First-principles data

* (010)-oriented HfMoSb<sub>4</sub> surface in Cm, 5.4 Å thin film: LDA (remark: doubtful: it includes the strain energy of another functional's geometry) surface formation energy 1.5 J/m²